Computed values

Compound	System	Functional	Remark	Result
hydroxylated α-cristobalite SiO2(101) with 4.9 single silanols per nm²	reaction O-Si(OEt)3* + H2O → O-Si(OH)(OEt)2* + EtOH (co-reactant's ligand exchange; following O-H* + Si(OEt)4 → O-Si(OEt)3* + EtOH; the grafted Si is bonded to one O of the surface), 1.63 nm² simulation cell	HSE06-D3(BJ)//r2SCAN+rVV10	not checked against measurements	adsorption energy before reaction (negative if bound) -0.74 eV; net reaction energy including product desorption, from separated reactants to separated products 0.29 eV; energy of the separated products relative to the separated reactants, at the best site found 0.12 eV; reaction energy to the adsorbed product state, referenced to the separated reactants, before desorption 0.00 eV; ΔE_des of the gaseous product 0.29 eV
Si0.5Ge0.5(100)-(2×1), with one H on each dimer atom	etch step (*Ge)2(*SiH)GeF + HF(g) → (*Ge)2GeF2 + *SiH2 (HF breaking the Ge-Si dimer bond), in-plane supercell area: 1.22 nm2	ωB97M-V//r2SCAN+rVV10	not checked against measurements; one random arrangement of the alloy	adsorption energy before reaction (negative if bound) -0.45 eV; reaction energy ΔEr from the isolated reactants to the product -0.85 eV
clean Si(111)-2x2, adatom model	reaction SiH2Cl2(g) → SiHCl2* + H* (dissociative adsorption; SiHCl2 goes to the Si adatom and H to the Si rest atom) at an adatom and the nearest rest atom (bare Si and bare Si), 1.54 nm² simulation cell	r2SCAN+rVV10	not checked against measurements	adsorption energy before reaction (negative if bound) -0.38 eV; overall reaction energy, from the separated reactants to the product -1.90 eV
H-terminated Ge(110) (one H per surface Ge atom)	etch step (*Ge)(*GeH)2GeF + H2O(g) → (*Ge)(*GeH)GeF(OH) + *GeH2 (H2O breaking the Ge-Ge chain bond), lateral cell size: 1.36 nm²	rev-vdW-DF2//r2SCAN+rVV10	not checked against measurements	reactant adsorption energy (negative if bound) -0.29 eV; energy of the product state with respect to the non-interacting reactants 0.79 eV
stepped (0001) surface of 4H-SiC (bilayer step height), all other surface sites capped by H	reaction PH3(g) → PH2* + H* (dissociative adsorption; PH2 goes to the Si atom and H to the C atom) at an atom of a step's edge and a top atom bonded to it (bare C and bare Si), 2.62 nm² simulation cell	ωB97M-V//r2SCAN+rVV10	not checked against measurements	adsorption energy before reaction (negative if bound) -1.06 eV; overall reaction energy, from the separated reactants to the product -3.23 eV
NH2/NH-terminated β-Si3N4(0001) (6.0 NH2/nm², 6.0 NH/nm²)	etch step (*N)2SiF2 + H2S(g) → (*N)SiF2(SH) + *NH (H2S breaking the Si-N back bond; once the site has reacted with 1 HF; the site also has a dative bond to *NH2), lateral cell size: 1.50 nm²	rev-vdW-DF2//r2SCAN+rVV10	not checked against measurements	reactant adsorption energy (negative if bound) -0.38 eV; energy of the product state with respect to the non-interacting reactants 0.07 eV